First-principles data

Ac2NpO6 (Pnnm) was studied in r2SCAN+U, where its mean Bader charge (Ac) equals 2.33 e, its mean Bader charge (Np) equals 2.79 e and its mean Bader charge (O) equals -1.24 e.

Rb2CuCl5 (I4mm) was studied in r2SCAN+rVV10, where its mean Bader charge (Rb) equals 0.87 e, its mean Bader charge (Cu) equals 0.99 e and its mean Bader charge (Cl) equals -0.55 e.

Within DFT-r2SCAN, Ni8P2S (C2/m) is found to have a mean Bader charge (Ni) of 0.19 e, a mean Bader charge (P) of -0.38 e and a mean Bader charge (S) of -0.73 e.

Within DFT-r2SCAN, Sr3Zn2In2Ge4 (P-3m1) is found to have a mean Bader charge (Sr) of 1.40 e, a mean Bader charge (Zn) of -0.11 e, a mean Bader charge (In) of 0.37 e and a mean Bader charge (Ge) of -1.18 e.

Within DFT-r2SCAN, Y8Ru3Pt2 (Cmmm) is found to have a mean Bader charge (Y) of 1.47 e, a mean Bader charge (Ru) of -2.23 e and a mean Bader charge (Pt) of -2.52 e.

Within r2SCAN+rVV10, CaLa2N (R3m) is found to have a mean Bader charge (La) of 0.90 e and a mean Bader charge (N) of -1.86 e.

Ca2RhPt3As4 (P-4m2) was studied in DFT-r2SCAN, where its mean Bader charge (Ca) equals 1.47 e, its mean Bader charge (Rh) equals -0.32 e, its mean Bader charge (Pt) equals -0.80 e and its mean Bader charge (As) equals -0.06 e.

Zr4CuAg (P4/mmm) was studied in DFT-r2SCAN, where its mean Bader charge (Cu) equals -1.28 e and its mean Bader charge (Ag) equals -1.17 e.

Within DFT-r2SCAN, Zr6RhP2 (P-62m) is found to have a mean Bader charge (Zr) of 1.04 e, a mean Bader charge (Rh) of -2.32 e and a mean Bader charge (P) of -1.97 e.

Within DFT-r2SCAN, K2BaThO4 (P2/m) is found to have a mean Bader charge (K) of 0.81 e, a mean Bader charge (Ba) of 1.49 e, a mean Bader charge (Th) of 2.62 e and a mean Bader charge (O) of -1.43 e.

BaSrGaGe (Amm2) was studied in DFT-r2SCAN, where its mean Bader charge (Ba) equals 1.15 e, its mean Bader charge (Sr) equals 1.31 e, its mean Bader charge (Ga) equals -1.01 e and its mean Bader charge (Ge) equals -1.45 e.

Nb3Fe8Rh (P3m1) was studied in DFT-r2SCAN, where its mean Bader charge (Nb) equals 1.00 e, its mean Bader charge (Fe) equals -0.28 e and its mean Bader charge (Rh) equals -0.79 e.